Simulation summary

r²SCAN ΔSCF on r²SCAN+rVV10 geometries run on pristine copper (111) substrate, Co atom (in C5H5Co; bonded to 5 C, and to 3 Cu of the surface) of the adsorbed product of the step Co(C5H5)(CO)* → Co(C5H5)* + CO* (earlier: CoCp(CO)2 dissociates at its bond to CO), coverage 1.14 × 10¹⁴ cm⁻² (remark: not checked against measurements; may be in another magnetic state; the product may have lower forms; less sure for a transition metal in a compound) finished: core-level Co 2p3/2 binding-energy shift (relative to Co bonded to 7 C in gaseous CoCp(CO)2, after adding the adsorbate-free surface's work function) = -3.89 eV, initial-state part of the Co 2p3/2 shift (relative to Co bonded to 7 C in gaseous CoCp(CO)2, after adding the adsorbate-free surface's work function) = -0.40 eV, final-state (screening) part of the Co 2p3/2 shift (relative to Co bonded to 7 C in gaseous CoCp(CO)2, after adding the adsorbate-free surface's work function) = -3.49 eV
r²SCAN ΔSCF on r²SCAN+rVV10 geometries run on bare α-Al2O3(0001), Co atom (bonded to 5 C and Co) of intact adsorbed dicobalt hexacarbonyl tert-butylacetylene, coverage 0.73 per nm² (remark: not checked against measurements; a bond of the surface opens; less sure for a transition metal in a compound) finished: core-level Co 2p3/2 binding-energy shift (relative to Co bonded to 5 C and Co in gaseous CCTBA) = -0.03 eV, initial-state part of the Co 2p3/2 shift (relative to Co bonded to 5 C and Co in gaseous CCTBA) = 0.89 eV, final-state (screening) part of the Co 2p3/2 shift (relative to Co bonded to 5 C and Co in gaseous CCTBA) = -0.92 eV
r²SCAN ΔSCF on r²SCAN+rVV10 geometries run on pristine molybdenum (110) substrate, Co atom (bonded to 5 C, and to Mo of the surface) of intact adsorbed dicobalt hexacarbonyl tert-butylacetylene, coverage 0.65 × 10¹⁴ cm⁻² (remark: not checked against measurements; partly dissociated, with a bond stretched by over 18%; less sure for a transition metal in a compound) finished: core-level Co 2p3/2 binding-energy shift (relative to Co bonded to 5 C and Co in gaseous CCTBA, after adding the adsorbate-free surface's work function) = -2.99 eV, initial-state part of the Co 2p3/2 shift (relative to Co bonded to 5 C and Co in gaseous CCTBA, after adding the adsorbate-free surface's work function) = -0.62 eV, final-state (screening) part of the Co 2p3/2 shift (relative to Co bonded to 5 C and Co in gaseous CCTBA, after adding the adsorbate-free surface's work function) = -2.37 eV
PBEsol ΔSCF on r²SCAN+rVV10 geometries run on bare Co(0001), surface Co atom (bonded to 9 Co, and to Zr of the adsorbate; 0.2 Å below the adsorbate-free surface's top heavy atom) beside intact adsorbed ZrCl4, coverage 1.19 per nm² (remark: its lab check passed, but had no case like this; about the mean of a spin-split line) finished: ΔEB(Co 2p3/2) relative to the substrate line = 0.07 eV